Calculated properties

DFT-PBEsol predicts that trigonal NiCu2Al3 (space group P-3m1) (remark: without LO-TO splitting) has an ω_max(Γ) of 335 cm⁻¹.